* GaSe2Te2TlZn (space group C2), on the lattice of ZnInGaSe2Te2: DFT-PBEsol (remark: doubtful: the gap is so narrow that the bands may be inverted) hole conductivity effective mass (directional harmonic mean) 0.122 m_e
* ClHLi2 (space group R-3m): WC hole conductivity effective mass (directional harmonic mean) 0.778 m_e